First-principles data

When Nb2MoW (space group Imm2) is calculated with vdW-DF3-opt2 (remark: doubtful: it includes the strain energy of another functional's geometry), the mixing energy relative to NbW and NbMo in the Fd-3m structure is -0.827 meV/atom.